DFT results

AM05 predicts that the Co_Pt defect in Pt₄Cu₃Al in C2/m (1 in 16) has a density of states within about 0.4 eV of the Fermi level of 0.547 states/eV per atom, a spin polarisation near the Fermi level of -22.58 %, a net spin moment of the cell of 1.665 μB and a largest spin moment on one atom of 1.570 μB.

r2SCAN predicts that the (010) surface of Ba2N2At in C2/c (6.6 Å film) has a work function of 1.99 eV.

r2SCAN gives the (11-20) surface of SrAgCu2 in R3m (8.6 Å film) a work function of 3.46 eV.

r2SCAN gives the V₅Ir(010) surface in Cmmm (6.2 Å film) a surface energy of 3.39 J/m².

SCAN predicts that CoPt₇ in Fm-3m (remark: doubtful: it includes the strain energy of another functional's geometry) has an energy of mixing from Co and Pt in the Fm-3m structure of -67.30 meV/atom.

HSE06+D3(BJ) gives Sr₂SCl₂ in C2/m a shear modulus (Hill average) of 14.24 GPa, a Young's modulus (Hill average) of 36.32 GPa, an elastic constant C11 of 64.71 GPa, an elastic constant C12 of 19.15 GPa, an elastic constant C13 of 16.00 GPa and an elastic constant C33 of 29.47 GPa.

HISS predicts that the (010) surface of MgLa2IrO6 in P21/c (5.6 Å film) (remark: doubtful: this k-mesh is coarse for a metal) has an electron affinity of 3.39 eV.

PET-OMAD-S (machine-learned potential) gives Mg₂RuGa in P6₃/mmc a volume of 17.3 Å³ per atom.

HSE06 gives the V_Sc[0] defect (next to 4 Pt and 12 Zn) in Sc₃Pt₂Zn₉ in C2/m (28-atom cell, from the pure elements) (remark: doubtful: it includes the strain energy of another functional's geometry) a formation energy of 2.32 eV.

r2SCAN gives Lu2Sc4Zn5Si in C2/m a formation energy of -0.45 eV per atom.

PBEsol gives the Nb_W defect in ScWF₆ in Fm-3m (1 in 4) (remark: doubtful: a missing or small moment may come from starting with too little spin, or none) a density of states within about 0.4 eV of the Fermi level of 0.898 states/eV per atom.

HSE06 gives KInAs in P-1 a hole mass (harmonic mean over directions) of 0.691 m_e.

r2SCAN gives the Al_Si defect in MgPtSi in Pnma (1 in 16) a substitution energy of -0.40 eV.

LDA gives ZrPtGe in P63mc (remark: doubtful: it includes the strain energy of another functional's geometry) a formation energy of -1.00 eV per atom.

PET-OMat-S (machine-learned potential) gives Ta4CoIr5Al6 in I-42m a volume of 15.2 Å³ per atom.

SCAN+rVV10 gives the (100) surface of MgHgTe2 in Pmn21 (11.5 Å film) an ionization energy of 5.48 eV.

r2SCAN predicts that the (001) surface of Hf4TiN5 in I4/m (4.5 Å film) has a surface energy of 1.64 J/m².

PBEsol predicts that the Sn_Ti defect (14-fold site) in Ti₄GeN₂ in Cmcm (1 in 24) has a density of states within about 0.4 eV of the Fermi level of 0.507 states/eV per atom.

r2SCAN+rVV10 gives W substituting for Nb in 2H-NbS2 in P63/mmc (1 in 8) (remark: doubtful: the cells may differ in a second way, such as a distortion that only some of them made, so their differences needn't come from the stated change) a density of states within about 0.4 eV of the Fermi level of 0.579 states/eV per atom.

mTASK predicts that Nb8Fe2PdSb4 in C2 has a density of states within about 0.4 eV of the Fermi level of 0.628 states/eV per atom.

HSE06 gives a neutral La-on-Tl antisite (site 1 of 2) in LaYTl2S4 in P2/m (32-atom cell) (remark: doubtful: the moment doesn't fit the electron count, so bands are partly filled on this k-mesh) a calculated widest gap near the Fermi level of 1.750 eV, a calculated gap between filled and empty levels of 0.000 eV, a net spin moment of the cell of 1 μB and a largest spin moment on one atom of 0.251 μB.

HSE06 predicts that the N_O defect (site 3 of 3) in NaPb₂O₆I in P2₁/c (1 in 24) has a lattice constant a of 6.088 Å, a lattice constant b of 5.719 Å, a lattice constant c of 10.20 Å, a mean distance from the doped site to its nearest neighbour of 1.971 Å and a change in volume per atom of 0.840 %.

MVS gives a 2D sheet of AsP₃ in Cm (3 layers) (remark: doubtful) an electron affinity of 4.92 eV.

optB86b-vdW gives Ag substituting for Pd in PdTe2 in P-3m1 (1 in 9) (remark: doubtful: it includes the strain energy of another functional's geometry) a substitution energy of 1.07 eV.